Calculated properties

compound, system, theory, remark, "q(E_F = E_VBM), a-InGaZnO4 [e]", charge state of lowest formation energy at the conduction band minimum of amorphous InGaZnO4 [e]
H-decorated O vacancy near the interface of amorphous SiO2 on amorphous InGaZnO4, "a-InGaZnO4 side of interface 2, d = 0.7 Å", TASK, one site in one model; shallow levels aren't counted; the passivant doesn't stay bonded at the defect; includes a wider rearrangement of the stack; its depth differs with its charge, 3, 1